{"compound": "TiO2 (anatase, 8 f.u.) with Ti partially replaced by 2 Sc and 1 W", "system": "lowest arrangement found, stress-free, space group Cm, the ideal anatase cell's axes a ≤ b", "method": "r2SCAN+rVV10", "remark": "this method missed its lab check; functionals disagree on whether it's polar; the cell is polar, so this may be a frozen ferroelectric's response", "ω_soft (E ∥ a) [cm-1]": 26, "frequency of the soft mode polarized along b [cm-1]": 52, "soft TO mode frequency for E ∥ c [cm-1]": 315, "fractional soft-mode contribution to ε_ion along a": 0.81, "soft-mode fraction of the ionic dielectric constant along b": 0.34, "proportion of the ionic dielectric response along c arising from the soft phonon": 0.17}
{"compound": "α-cristobalite SiO2(101) with 4.9 single silanols per nm²", "system": "C atom (bonded to 3 H and Al; C-Al 1.96 Å) of intact adsorbed AlMe2Cl, coverage 0.61 per nm²", "method": "r2SCAN ΔSCF on r2SCAN+rVV10 geometries", "remark": "not checked against measurements", "ΔEB(C 1s) relative to gaseous Me2AlCl (reference C bound to 3 H and Al) [eV]": -0.91, "initial-state part of the C 1s shift (relative to C bonded to 3 H and Al in gaseous AlMe2Cl) [eV]": -0.16, "final-state (screening) part of the C 1s shift (relative to C bonded to 3 H and Al in gaseous AlMe2Cl) [eV]": -0.75}
{"compound": "gaseous SnH2(thf)", "system": "name: dihydrido(tetrahydrofuran)tin", "method": "ωB97M-V//ωB97X-D3(BJ)", "change in cation energy upon optimization from the neutral structure to loosely bound fragments [eV]": -1.00}
{"compound": "Nb on Mo's site beside O on S's site in free-standing monolayer 2H-MoS2", "method": "rev-vdW-DF2", "favoured charge state q for EF in the middle of the gap [e]": -1}
{"compound": "AlN(0001), with three F for every four top Al atoms", "system": "surface Al atom (bonded to 3 N, and to C of the adsorbate; 1.7 Å below the adsorbate-free surface's top heavy atom) beside reacted AlMe2Cl (split into C2H6Al (on Al and F) and Cl (on Al)), coverage 1.00 per nm²", "method": "PBEsol ΔSCF on r2SCAN+rVV10 geometries", "remark": "its lab check passed, but had no case like this; the slab has an unscreened polarization field; the slab's own field lowers the top's lines by roughly 0.55 eV against the substrate's; other products may be lower", "ΔBE(Al 2p3/2) vs. the substrate peak [eV]": 0.03}
{"compound": "short-circuited metal-insulator-metal stack (metal: Mo(110), insulator: wurtzite AlN(0001))", "system": "12 cation planes thick, bcc Mo strained to fit the film, abrupt single-domain model", "method": "r2SCAN+rVV10", "remark": "the same calculation in HSE06 missed its lab check", "electron injection barrier at the electrode from which the polarization points away [eV]": 2.28, "EC − EF at the interface that the polarisation points towards [eV]": 2.93, "Schottky barrier for holes ΦBp (P away from the contact) [eV]": 2.66, "Schottky barrier for holes ΦBp (P toward the contact) [eV]": 2.01}
{"compound": "gas-phase dissociative ionization e⁻ + SiH3(iPr) → SiH3 + iPr⁺ + 2 e⁻", "method": "ωB97M-V//ωB97X-D3(BJ)", "remark": "not checked against measurements", "minimum energy thermochemically required for the reaction at 0 K [eV]": 10.70}
{"compound": "Si (Fd-3m) with Al on 1.56% of the Si sites (7.7×10²⁰ cm⁻³)", "system": "periodic array of neutral dopants, at the undoped r2SCAN lattice, no spin-orbit coupling", "method": "r²SCAN", "remark": "not checked against measurements", "change in VBM energy due to doping, with the host atom cores as reference [eV]": 0.122, "VBM spectral weight [%]": 94, "Al character of the VBM [%]": 3.2, "ΔEC on doping (host-core aligned) [eV]": 0.054, "remaining spectral weight at the bottom of the conduction band [%]": 99, "proportion of the CBM wavefunction residing on Al [%]": 0.9}
{"compound": "Ti(NH)Br3* dissociation to Ti(NH)Br2* + Br* on the TiN(100) surface exposing both N and Ti", "method": "r2SCAN+rVV10//rev-vdW-DF2", "remark": "the same calculation in rev-vdW-DF2 missed its lab check", "forward activation barrier from the adsorbed reactant [eV]": 0.70}
{"compound": "gaseous GeH(OMe)3", "system": "name: trimethoxygermane", "method": "ωB97M-V without VV10//ωB97X-D3(BJ)", "μ_tot [D]": 1.42}
{"compound": "P at the Rh Σ3 (111)[1-10] symmetric tilt GB (fcc)", "system": "one solute atom per 0.75 nm²", "method": "r²SCAN", "remark": "not checked against measurements; the host has moments that may be an artifact", "free-surface segregation energy, ΔE_seg^FS, relative to substitutional solute in bulk Rh, for the lowest-energy site on either fracture surface (negative = segregation favored) [eV]": -1.88}
{"compound": "ZrO2 in the tetragonal P42/nmc phase with 9.38% cerium substitution on the cation sublattice", "system": "stress-free, one quasi-random Zr29Ce3O64 cell", "method": "GGA-PBEsol", "shortest pseudocubic lattice parameter [Å]": 5.100, "intermediate pseudo-cubic cell parameter [Å]": 5.107, "longest pseudocubic lattice constant [Å]": 5.192}
{"compound": "a-InGaZnO4 (low density, 4.75 g/cc)", "system": "24 In atoms, defect-free, quenched sample 3", "method": "HSE06 on r2SCAN geometries", "remark": "such values missed their lab check, which had only other elements; a learned potential made the glass", "absolute indium-115 quadrupolar coupling C_Q averaged over all indium atoms [MHz]": 217, "mean absolute value of C_Q (e²qQ/h) for ¹¹⁵In in the 3 InO4 polyhedra [MHz]": 313, "mean absolute value of C_Q (e²qQ/h) for ¹¹⁵In in the 17 InO5 polyhedra [MHz]": 204, "mean absolute value of C_Q (e²qQ/h) for ¹¹⁵In in the 4 InO6 polyhedra [MHz]": 201}
{"compound": "2H-MoSe2 (P63/mmc) substitutionally doped with vanadium to 3.2×10²⁰ cm⁻³ (2% of the molybdenum sites)", "system": "bulk layered crystal, periodic array of neutral dopants, at the undoped r2SCAN+rVV10 lattice, no spin-orbit coupling", "method": "TASK on r2SCAN+rVV10 geometries", "remark": "the same calculation in HSE06 missed its lab check", "rigid-band optical effective mass of the undoped host along the c axis at the same hole density [m0]": 1.13, "m*_opt ⊥ c (rigid-band model of the undoped host at the same hole density) [m0]": 0.826}
{"compound": "Si", "system": "Mn_Si, net spin 2 μB at charge +1 and 3 μB at charge 0", "method": "DD-r2SCAN", "remark": "may be a broken-symmetry spin state; such values missed their lab check", "luminescence band width at 0 K for capture of an electron by the defect with charge +1 [eV]": 0.10, "emission bandwidth at 0 K for hole capture by a center of charge 0 [eV]": 0.10}
{"compound": "WSi2", "space_group": "I4/mmm", "system": "neutral V_W, removed W referred to the pure element", "method": "r²SCAN", "remark": "not checked against measurements; vacancy energies converge slowly with the cell's size in this crystal", "defect formation enthalpy ΔHf [eV]": 3.23}
{"compound": "amorphous Al2O3 with 7.2 OH per nm²", "system": "O atom (bonded to C, and to Al of the surface) of intact adsorbed RuCpEt(CO)2, coverage 0.90 per nm²", "method": "PBEsol ΔSCF on r2SCAN+rVV10 geometries", "remark": "not checked against measurements; one small patch, and a learned potential made the glass; the surface is metastable, as it has a lower form", "core-level O 1s binding-energy shift (relative to O bonded to C in gaseous RuCpEt(CO)2) [eV]": 0.05}
{"compound": "amorphous In-Ga-Zn oxide (In:Ga:Zn = 4:2:3)", "system": "In atom (bonded to 5 O at 2.08 to 2.24 Å), defect-free, quenched sample 3", "method": "r2SCAN with semicore states", "remark": "such values missed their lab check, which had only other elements; a learned potential made the glass", "¹¹⁵In NQCC (C_Q) [MHz]": 352}
{"compound": "gaseous Al(AsH3)", "system": "name: (arsine)aluminium", "method": "ωB97M-V//ωB97X-D3(BJ)", "proportion of Al 3p character in the vertically ionised molecular orbital [%]": 78, "proportion of H 1s character in the vertically ionised molecular orbital [%]": 8, "proportion of As 4p character in the vertically ionised molecular orbital [%]": 5, "residual weight of the vertically ionized orbital after projecting out the occupied free-atom shells [%]": 9, "hole-orbital RMS radius (vertical ionisation) [Å]": 2.2}
{"compound": "Cl-covered Si(001)-2×1", "system": "neutral Bi atom on Si's site, 2.36 nm² cell", "method": "RPBE//r2SCAN+rVV10", "remark": "r2SCAN+rVV10 missed its lab check", "energy of the atom in the sixth layer relative to the ninth layer [eV]": 0.00, "segregation energy from the ninth atomic layer to the top atomic layer, with that site's Cl gone to the gas as ½ Cl2 (negative if favourable) [eV]": -0.50}
{"compound": "gas-phase reaction SiPh(OMe)3 → SiPh(OMe)2 + OMe", "method": "a collision-limit estimate on r2SCAN-D4//PBE0-D3(BJ)", "remark": "not checked against measurements", "upper limit of log10 k∞ (k∞ in s⁻¹) at 200 °C": -33.1, "upper limit of log10 k∞ (k∞ in s⁻¹) at 300 °C": -23.9, "upper limit of log10 k∞ (k∞ in s⁻¹) at 400 °C": -17.5}
{"compound": "beta-Ga2O3", "space_group": "C2/m", "system": "V_Ga-F_O, charge 0, spin 1, on the Ga site with 4 O at a mean 1.84 Å and the O site with 3 Ga at a mean 1.91 Å, about C1 symmetry, nucleus: O with 2 Ga at 1.98 Å, with the most spin", "method": "r2SCAN on HSE06 geometries", "remark": "in a test radical the isotropic part was over 25% off the all-electron value", "¹⁷O Fermi contact term [MHz]": -50.8, "¹⁷O axial hyperfine parameter b with A∥ = a + 2b [MHz]": -65.9}
{"compound": "fluorinated bixbyite In2O3(111), with 3.4 bridging F per nm², after replacing 2.3 O per nm² by 2 F each", "system": "reaction O(surface) + F2(g) → 2 F(surface) + 1/2 O2(g), 1.78 nm² cell", "method": "r2SCAN+rVV10", "remark": "not checked against measurements; a rebuilt layer, which a real surface needn't reach", "ΔEr averaged over coverage from 0 to this value [eV]": -4.70}
{"compound": "gas-phase dissociative ionization e⁻ + MoCl5(NHtBu) → MoCl4(NHtBu)⁺ + Cl + 2 e⁻", "method": "PBE0-D3(BJ)//ωB97X-D3(BJ)", "remark": "not checked against measurements; the neutral has a lower form", "minimum energy thermochemically required for the reaction at 0 K [eV]": 9.59}